DFT results

When In2AlPAs2 (space group P3m1) (at 3 GPa) is calculated with mTASK, the mean electron effective mass is 0.12 m_e.

When InSeCl7 (space group P1) (at 1 GPa) is calculated with HSE06+D3, the calculated band gap is 4.24 eV.

We ran GGA-PBEsol on MoFe2Pt (space group I-4m2) (remark: doubtful) and found that its lattice constant a is 3.689 Å, its lattice constant c is 7.566 Å, its density is 12.99 g/cm³ and its mean distance to the nearest neighbour is 2.609 Å.

When Ag2CdBr2I2 (space group P1) is calculated with r²SCAN, the bulk modulus is 14 GPa.

When VAu3 (space group Pm-3m) is calculated with DFT-LDA, the net magnetic moment is 0.83 μB/atom.

When Ba2CdS3 (space group Pnma) (strained +1.8% in shear between [100] and [001]) is calculated with GLLB-SC, the calculated band gap is 3.84 eV.

We ran PET-OMat-S (machine-learned potential) on ordered Mo0.5W0.5N (space group P-6m2) (at 10 GPa) and found that its volume is 10.0 Å³/atom.

We ran r2SCAN+D3(BJ) on POI3 (space group Pmn21) and found that its volume is 37.6 Å³/atom.

We ran SevenNet-0 (machine-learned potential) on Ba5ZnCd5 (space group Amm2) (under biaxial strain of +2% in the (001) plane) and found that its volume is 37.2 Å³/atom.

We ran HISS on Mn2Ni4PtPd (space group Pmmm) ((001) biaxial strain, ε∥ = +2.25%, ε⊥ = 0) and found that its calculated band gap is 0.00 eV.

When CaSnTe2 (space group P4/mmm) is calculated with r²SCAN, the volume is 32.7 Å³/atom.

When BaSr3Zr4O12 (space group P-42m) ((001) biaxial strain, ε∥ = +1%, ε⊥ = 0) is calculated with PET-OMAD-S (machine-learned potential), the energy relative to the unstrained cell is 2.744 meV/atom and the mean in-plane stress, positive in tension is 3.096 GPa.

We ran GGA-PBEsol on Cs2YScTe4 (space group P-3m1) and found that its formation energy is -1.32 eV/atom.

When 1T-Sc2CCl2 is calculated with PBEsol+U+SOC, the calculated band gap is 0.75 eV.

When RuCuZn2 (space group Fm-3m) is calculated with r²SCAN, the density is 9.475 g/cm³, the mean distance to the nearest neighbour is 2.562 Å, the lattice constant a is 5.916 Å and the shortest distance from Ru to another atom is 2.562 Å.

We ran r²SCAN on PdSe (space group P63/mmc) and found that its density is 8.355 g/cm³, its mean distance to the nearest neighbour is 2.645 Å, its lattice constant a is 3.834 Å, its lattice constant c is 5.790 Å and its mean distance from the Se site to its 6 nearest neighbours is 2.645 Å. As measured, PdSe (P42/m) has a density of 7.8 g/cm³.

When Ga2In2P3As (space group I-4m2) is calculated with vdW-DF3-opt2 (remark: doubtful: it includes the strain energy of another functional's geometry), the formation energy is -0.25 eV/atom.

When Ti3Ru (space group Fm-3m) is calculated with GGA-PBEsol, the volume is 15.0 Å³/atom.

We ran r²SCAN on Sc3CoIn (space group P63/mmc) and found that its lattice constant a is 6.898 Å, its lattice constant c is 5.094 Å, its density is 4.882 g/cm³ and its mean distance to the nearest neighbour is 2.610 Å.

When Bi3TiAl2O9 (space group P-3m1) is calculated with GGA-PBEsol (remark: doubtful: the cells may be in different spin or electronic states, so their differences needn't come from the stated change), the density of states within about 0.4 eV of the Fermi level is 0.258 states/eV per atom.

We ran PET-OMat-S (machine-learned potential) on W4AgRhAl6 (space group P-3m1) and found that its shear modulus (Hill average) is 60.81 GPa, its Young's modulus (Hill average) is 163.5 GPa, its elastic constant C11 is 257.4 GPa, its elastic constant C12 is 127.4 GPa, its elastic constant C13 is 118.2 GPa and its elastic constant C33 is 343.6 GPa.

When Sc2Ti2MoAl3 (space group I-4m2) is calculated with PBEsol+DMFT, the largest lasting moment of a d shell in the paramagnet is 0.190 μB, the largest instantaneous moment of a d shell is 1.681 μB and the mass enhancement of the quasiparticles is 1.136.

We ran PET-MAD-S 1.6 (machine-learned potential) on K2TaBr6 (space group Fm-3m) (-1.5% biaxial strain in the (001) plane) and found that its energy relative to the unstrained cell is 1.024 meV/atom and its mean in-plane stress, positive in tension is -0.367 GPa.

We ran PET-MAD-S 1.6 (machine-learned potential) on Ag2BiGaSe4 (space group P-1) (P-1 order) and found that its transverse speed of sound in a polycrystal is 1.331 km/s and its elastic Debye temperature is 149.2 K.